DFT results

Within G0W0@r²SCAN, the calcium vanadium nitride Ca2VN3 in C2/c, monoclinic is found to have a computed min. direct gap (G0W0, incl. SOC) of 3.01 eV and a computed energy of the minimum direct gap above Eg in G₀W₀ with SO coupling of 0.08 eV.

the copper mercury manganese oxide CuHgMn2O6 in P1, triclinic (temperature: 300) was studied in Boltzmann equation in r²SCAN+U (remark: without scattering by spins), where its r2SCAN+U direction-averaged lattice thermal conductivity κL at 300 K equals 3.10 W/mK, its lattice thermal conductivity along the least conductive direction at 300 K (BTE, r2SCAN+U) equals 1.86 W/mK and its κL,max/κL,min at 300 K from the r²SCAN+U phonon BTE equals 2.08.

Within r2SCAN, NiAs-type ScTe in P63/mmc is found to have a net magnetic moment μ of 0.00 μB per atom.

Within r²SCAN+rVV10, the dysprosium chloride DyCl3 in C2/m, monoclinic (temperature: 300) is found to have a lattice thermal conductivity along the most conductive direction at 300 K (BTE, r2SCAN) of 1.21 W/mK, an average lattice thermal conductivity κL at 300 K without isotope scattering (Boltzmann transport equation, r2SCAN) of 0.94 W/mK, a r2SCAN BTE 4ph share of heat-carrying phonon scattering at T = 300 K of 30.0 %, a κ-weighted median phonon MFP (r2SCAN, BTE, 300 K) of 10.7 nm, an a-axis lattice thermal conductivity at 300 K (r2SCAN, phonon BTE) of 1.21 W/mK and a BTE-calculated b-direction phonon thermal conductivity κph at 300 K in r2SCAN of 1.14 W/mK.